DFT results

Q: What does HSE06 give for C on Si's site with added H near the interface of nitrided SiO2 on 4H-SiC(11-20) (4H-SiC side, 0.9 Å from interface no. 1) (remark: one site in one model; not checked against measurements)?
A: The binding energy (positive if bound) relative to a free H atom (charge -1 before and after) is 3.78 eV and the binding energy (positive if bound) relative to a free H atom (Fermi level at the CBM of 4H-SiC) is 3.50 eV.